Computed values

DFT-r2SCAN gives ZnAuCuGeS4 [I-4, tetragonal] an enthalpy of formation of -0.4 eV atom⁻¹.